{"compound": "amorphous SiO2 with 4.1 OH per nm²", "system": "H2O adsorbed on a full inhibitor layer of 2,2,6,6-tetramethyl-3,5-heptanedione (enol) (bound by Hthd + OH* → C11H19O2* + H2O; 1.4 per nm²), 1.45 nm² cell", "method": "ωB97M-V//r2SCAN+rVV10", "remark": "r2SCAN+rVV10 missed its lab check on layers' densities and losses; one patch of a glass that a learned potential made; the reference surface relaxed to a lower form; the slab has a lower form", "molecular ΔE_ads (negative for binding) [eV]": -0.44}